Task: estimate the r²SCAN+D3(BJ) result for a Ge atom occupying a Sb lattice site (GeSb) (site 2 of 4) in Sb₄SeTe₅ (#160) (sublattice concentration 1/16).
Answer: theoretical maximum gap around the Fermi energy 0.367 eV and theoretical gap between the highest occupied and lowest unoccupied levels 0.000 eV

Q: What does HSE06+D3(BJ) give for a Rh atom occupying a Zr lattice site (RhZr) in ZrTiSe₄ (#10) (sublattice concentration 1/4) (remark: doubtful: it includes the strain energy of another functional's geometry)?
A: The energy of substitution is 3.22 eV.

In the lab, Cu2O (Pn-3m) shows an ionisation energy of 5.4 eV.
Q: What does r²SCAN+D4 give for the (311) surface of Cu2O (Pn-3m) (5.1 Å film)?
A: The ionisation energy is 5.32 eV.

Task: estimate the PET-OMat-S (machine-learned potential) result for the (110) surface of YAgCuIn (F-43m) (7.1 Å film).
Answer: surface formation energy 0.96 J m⁻²